MS-PBEl run on BaRuPF in P4/nmm, +1% uniaxial strain along [100] finished: theoretical E_g = 0.0 eV
hybrid DFT (HSE06) run on Ba3SrTi4O10 in I4/mmm finished: theoretical E_g = 0.0 eV
hybrid DFT (HSE06) run on SrAu2GeO4 in I222 finished: theoretical minimum direct band gap = 2.228 eV, median of the optical transition energies = 6.786 eV
DFT (PBEsol) run on PdCu2Si in I-4m2 finished: formation energy = -0.3 eV/atom